Crystal & Case & Functional & Remark & Free energy of the pre-reaction complex with respect to the isolated reactants at 25 °C [kJ/mol] & Gibbs energy of activation Δ‡G for TS1 measured from the isolated reactants (formation of the Si-F bond, 25 °C) [kJ/mol] & Gibbs free energy of the first intermediate (adduct) relative to the separated reactants at 25 °C [kJ/mol] & TS2 free energy referenced to the free reactants (H-transfer step, T = 25 °C) [kJ/mol] & G(INT2, adduct) − G(separated reactants) at 25 °C [kJ/mol] & G(TS3, Si-F forming) − G(separated reactants) at 25 °C [kJ/mol] \\
\hline
aqueous-phase Si–O bond cleavage of Si(NH2)2(OH)–OSiH3 (silicon oxynitride cluster) by HF2⁻ in the presence of NH4⁺ & with 3 extra water molecules treated explicitly, 1 mol L⁻¹ preassembled etchant, via an associative pathway & PBE0-D3(BJ)/SMD//B3LYP-D4 & this method missed its lab check & 1.4 & 30.8 & -28.7 & 2.1 & -30.3 & -5.0 \\